trigonal SnGe5Si2 [P3m1] (P3m1 site ordering, fraction of unlike pairs = 20%) was studied in AM05, where its average DOS within approximately ±0.4 eV of the Fermi level equals 0.109 states/eV per atom.
Within PBEsol, hexagonal W3AlC2 [P63/mmc] is found to have an average DOS within approximately ±0.4 eV of the Fermi level of 0.650 states/eV per atom.
Within PBEsol, monoclinic Ta5NbC6 [C2/m] (+0.8% uniaxial strain parallel to [100]) is found to have an average DOS within approximately ±0.4 eV of the Fermi level of 0.315 states/eV per atom, a strain-induced change in total energy of 0.960 meV/atom and a uniaxial tensile stress (negative in compression) of 3.807 GPa.
trigonal Ti4S5Se3 [P3m1] (P3m1 site ordering, fraction of unlike pairs = 15%) was studied in GFN1-xTB (tight binding) (remark: doubtful: it relaxed to a cell whose proportions differ from the given one's by over 8%), where its average DOS within approximately ±0.4 eV of the Fermi level equals 0.815 states/eV per atom and its energy relative to the P3m1 ordering with 25% unlike pairs equals 4.216 meV/atom.
Within r2SCAN, ScZr3Al12 [P4mm] is found to have an average DOS within approximately ±0.4 eV of the Fermi level of 0.262 states/eV per atom.
Zr3CN2 [C2/m] (+1% uniaxial strain along [100]) was studied in PBE, where its average DOS within approximately ±0.4 eV of the Fermi level equals 0.297 states/eV per atom, its strain-induced change in total energy equals 1.438 meV/atom and its uniaxial tensile stress (negative in compression) equals 3.745 GPa.
Within r2SCAN, WMo3N4 [P-1] is found to have an average DOS within approximately ±0.4 eV of the Fermi level of 0.413 states/eV per atom.
E-phase TiNiSi (-1% (001) biaxial strain) was studied in r2SCAN, where its average DOS within approximately ±0.4 eV of the Fermi level equals 0.451 states/eV per atom.